Simulation summary

Q: What does r2SCAN+D3(BJ) give for 1T-tantalum disulphide (P-3m1)?
A: The average DOS within approximately ±0.4 eV of the Fermi level is 0.443 states/eV per atom.

Q: What does r2SCAN give for Zr substituting for Ta in TiTaSi2 (R-3m) (25% Zr)?
A: The average DOS within approximately ±0.4 eV of the Fermi level is 0.479 states/eV per atom.

Q: What does r2SCAN give for As substituting for Ge (site 4 of 4) in Sn3Si3C2Ge4 (Pmm2) (12.5% As)?
A: The average DOS within approximately ±0.4 eV of the Fermi level is 0.151 states/eV per atom.

Q: What does r2SCAN give for W substituting for Nb in TiNbGe2Si2 (C2) (25% W)?
A: The average DOS within approximately ±0.4 eV of the Fermi level is 0.319 states/eV per atom.

Task: estimate the LDA result for I substituting for Te in ordered SnS1.25Te0.5Se0.25 (Cm) (25% I).
Answer: average DOS within approximately ±0.4 eV of the Fermi level 0.180 states/eV per atom

Q: What does PBEsol give for PdPtGeSi (Pm)?
A: The average DOS within approximately ±0.4 eV of the Fermi level is 0.261 states/eV per atom and the mixing enthalpy with respect to Pmc21 Pt2GeSi and Pmc21 Pd2GeSi is -11.97 meV atom⁻¹.

Task: estimate the r2SCAN+rVV10 result for Pt3NiSiGe3 (Pm).
Answer: average DOS within approximately ±0.4 eV of the Fermi level 0.279 states/eV per atom

Q: What does LDA give for Ge substituting for As (site 7 of 7) in SbAs7 (Pm) (1 in 28)?
A: The average DOS within approximately ±0.4 eV of the Fermi level is 0.171 states/eV per atom.

Task: estimate the r2SCAN result for a neutral Co vacancy in CoPdTe4 (P2/m) (24-atom cell).
Answer: average DOS within approximately ±0.4 eV of the Fermi level 0.410 states/eV per atom

Task: estimate the PBEsol result for Ga4Al4P3N5 (I-42m) (remark: doubtful).
Answer: average DOS within approximately ±0.4 eV of the Fermi level 0.043 states/eV per atom

Q: What does PBEsol give for HfNbTi2O8 (Cmm2) (remark: doubtful)?
A: The average DOS within approximately ±0.4 eV of the Fermi level is 0.345 states/eV per atom and the spin polarization near EF is 38.00 %.

Task: estimate the r2SCAN result for Se substituting for O (next to 2 Nb and 1 W) in Nb2WVO8 (P2/m) (1 in 16).
Answer: average DOS within approximately ±0.4 eV of the Fermi level 0.361 states/eV per atom, spin polarization near EF 29.62 %, total spin moment ms of the cell 5.103 μB and largest local spin magnetic moment μ_spin 1.308 μB